DFT results

GGA-PBEsol run on Pd8SbP2(1 0 0) surface (C2/m), slab thickness = 3.5 Å finished: density of states within about 0.2 eV of the Fermi level = 0.786 states/eV per atom
r2SCAN-L run on LaAl (Cmcm), Cd substituting for Al (4-fold site), 12.5% Cd finished: density of states within about 0.4 eV of the Fermi level = 0.695 states/eV per atom
HSE run on NiCuIn4 intermetallic (P4/mmm), (1 0 1) surface, slab thickness = 3.6 Å (remark: doubtful) finished: work function = 4.03 eV
DFT-LDA run on MgCuIn4 intermetallic (I4/mcm), Au substituting for Cu, 1 of 4 replaced (remark: doubtful: it includes the strain energy of another functional's geometry) finished: substitution energy = -0.92 eV
r²SCAN run on tantalum niobium carbide (Ta2Nb4C3) (Cm) finished: density of states within about 0.4 eV of the Fermi level = 0.356 states/eV per atom
rVV10 run on Hf2SnS4Se2 (P3m1), neutral Se-on-S antisite (site 4 of 4), 36-atom cell, from the pure elements finished: formation energy = 0.64 eV
r2SCAN+rVV10 run on magnesium indium nitride (Mg4In2N) (I41/amd), (1 1 0) surface, slab thickness = 6.2 Å finished: surface energy = 1.16 J/m²
r²SCAN run on Ga6P4AsSb (Pm), neutral P-on-Ga antisite defect (site 1 of 6), pure-element reservoirs, 24-atom supercell (remark: doubtful) finished: formation energy = 2.78 eV
WC run on stannite copper cadmium germanium selenide (I-42m), Bi substituting for Cd, 1 of 5 replaced (remark: doubtful: the moment doesn't fit the electron count, so bands are partly filled on this k-mesh) finished: computed gap between filled and empty levels = 0.000 eV
PET-MAD-S 1.6 (machine-learned potential) run on lutetium palladium platinum silicide (Lu4Pd3PtSi4) (C2) finished: formation energy = -1.00 eV per atom
PET-MAD-S 1.6 (machine-learned potential) run on PbCs2F2Cl2 (I4/mmm) finished: shear modulus (Hill average) = 11.93 GPa, Young's modulus (Hill average) = 30.79 GPa, elastic constant C11 = 58.33 GPa, elastic constant C12 = 18.83 GPa, elastic constant C13 = 8.32 GPa, elastic constant C33 = 39.82 GPa
GGA-PBEsol run on ZrNb2CN2 (P-3m1), (10-10) surface, 8.2 Å film finished: density of states within about 0.2 eV of the Fermi level = 0.361 states/eV per atom
optPBE-vdW run on T′-phase lanthanum cuprate, Te substituting for Cu, 1 of 5 replaced (remark: doubtful: the average over energy may be far from the value at the Fermi level itself, and can even change the other way) finished: density of states within about 0.4 eV of the Fermi level = 0.185 states/eV per atom
DFT-LDA run on titanium zinc nitride (Ti2ZnN) (P63/mmc), Au substituting for Ti, x_Au = 25% finished: density of states within about 0.4 eV of the Fermi level = 0.410 states/eV per atom
GGA-PBEsol run on Rh3PtAl4 intermetallic (P4/mmm) (remark: without LO-TO splitting) finished: highest zone-center phonon frequency = 398 cm⁻¹
HSE run on indium aluminum phosphide (In3Al2P5) (Cm), (0 1 0) surface, slab thickness = 8.1 Å finished: surface energy = 0.76 J/m²
HSE run on francium iridium fluoride (Fr3IrF6) (Fm-3m), (1 1 0) surface, slab thickness = 6.8 Å (remark: doubtful: the cells may differ in a second way, such as a distortion that only some of them made, so their differences needn't come from the stated change) finished: surface energy = 0.16 J/m²
sX-LDA run on Ba2ZnSn intermetallic (Fm-3m), (1 1 0) surface, slab thickness = 5.8 Å (remark: doubtful) finished: work function = 2.67 eV
r2SCAN+D3(BJ) run on tantalum platinum selenide (TaPtSe5) (Cmcm) finished: lattice constant a = 3.513 Å, lattice constant b = 12.55 Å, lattice constant c = 14.32 Å, density = 8.112 g/cm³, mean distance to the nearest neighbour = 2.525 Å, mean spacing of the layers = 6.276 Å
BLYP run on Mg4Sc5Au intermetallic (P4/mmm), neutral vacancy on the Au sublattice, 40 atoms/cell finished: density of states within about 0.4 eV of the Fermi level = 1.126 states/eV per atom
r²SCAN run on magnesium mercury telluride (MgHg2Te3) (P3m1), neutral vacancy on the Mg sublattice (site 1 of 2), 48 atoms/cell finished: mean outward shift of the defect site's first shell of neighbours = -0.203 Å, largest shift of a host atom = 0.353 Å
optB88-vdW run on La2Zr2O7 (Fd-3m), Se substituting for O (next to 4 La), 1 in 28 (remark: doubtful: it includes the strain energy of another functional's geometry) finished: substitution energy = 7.50 eV
r²SCAN run on HMgOF (Pmn21) finished: mean electron effective mass = 0.47 electron masses
OFR2 run on gurimite (barium orthovanadate), Rb substituting for Ba (6-fold site), 1 of 6 replaced (remark: doubtful: it includes the strain energy of another functional's geometry) finished: substitution energy = 5.25 eV